| formula | symmetry | method | result |
|---|---|---|---|
| YCuMg14O16 | P4/mmm | DFT (r2SCAN) | electric field gradient V_zz at Y -5.60 ×10²¹ V/m²; asymmetry parameter η of the Y EFG tensor 0.00; electric field gradient V_zz at Cu -3.75 ×10²¹ V/m²; asymmetry parameter η of the Cu EFG tensor 0.00; magnitude of the Cu quadrupole coupling constant 19.9 MHz; highest nuclear quadrupole resonance frequency of copper 9.97 MHz |
| C26H36CoN2O14 | P-1 | r2SCAN+rVV10 | electric field gradient V_zz at N -8.26 ×10²¹ V/m²; asymmetry parameter η of the N EFG tensor 0.17; magnitude of the N quadrupole coupling constant 4.08 MHz; highest nuclear quadrupole resonance frequency of nitrogen 3.23 MHz; electric field gradient V_zz at Co -11.2 ×10²¹ V/m²; asymmetry parameter η of the Co EFG tensor 0.45 |
| BaPd(PO4)2 | R-3 | DFT (r2SCAN) | electric field gradient V_zz at Ba 12.7 ×10²¹ V/m²; asymmetry parameter η of the Ba EFG tensor 0.00; magnitude of the Ba quadrupole coupling constant 72.4 MHz; highest nuclear quadrupole resonance frequency of barium 36.2 MHz; electric field gradient V_zz at P -1.80 ×10²¹ V/m²; asymmetry parameter η of the P EFG tensor 0.00 |
| Y3Fe6Co2Ni | R-3m | DFT (r2SCAN) | electric field gradient V_zz at Fe -5.17 ×10²¹ V/m²; asymmetry parameter η of the Fe EFG tensor 0.27; electric field gradient V_zz at Co -8.37 ×10²¹ V/m²; asymmetry parameter η of the Co EFG tensor 0.00; magnitude of the Co quadrupole coupling constant 85.1 MHz; highest nuclear quadrupole resonance frequency of cobalt 18.2 MHz |
| NbMnNi2 | P4/mmm | DFT (r2SCAN) | electric field gradient V_zz at Nb -0.13 ×10²¹ V/m²; asymmetry parameter η of the Nb EFG tensor 0.00; magnitude of the Nb quadrupole coupling constant 0.988 MHz; highest nuclear quadrupole resonance frequency of niobium 0.165 MHz; electric field gradient V_zz at Mn 0.33 ×10²¹ V/m²; asymmetry parameter η of the Mn EFG tensor 0.00 |
| KTl3Cr2O8 | P-3m1 | DFT (r2SCAN) | electric field gradient V_zz at K -2.98 ×10²¹ V/m²; asymmetry parameter η of the K EFG tensor 0.00; magnitude of the K quadrupole coupling constant 4.35 MHz; highest nuclear quadrupole resonance frequency of potassium 2.18 MHz; electric field gradient V_zz at Cr -0.43 ×10²¹ V/m²; asymmetry parameter η of the Cr EFG tensor 0.00 |
| CsLiRhF6 | P312 | DFT (r2SCAN) | electric field gradient V_zz at Cs -14.7 ×10²¹ V/m²; asymmetry parameter η of the Cs EFG tensor 0.04; magnitude of the Cs quadrupole coupling constant 1.22 MHz; highest nuclear quadrupole resonance frequency of cesium 0.261 MHz; electric field gradient V_zz at Li 0.058 ×10²¹ V/m²; asymmetry parameter η of the Li EFG tensor 0.44 |
| Ti3Ni3GeSi2 | P-62m | DFT (r2SCAN) | electric field gradient V_zz at Ti -1.52 ×10²¹ V/m²; asymmetry parameter η of the Ti EFG tensor 0.84; magnitude of the Ti quadrupole coupling constant 9.08 MHz; highest nuclear quadrupole resonance frequency of titanium 1.80 MHz; electric field gradient V_zz at Ni -1.08 ×10²¹ V/m²; asymmetry parameter η of the Ni EFG tensor 0.83 |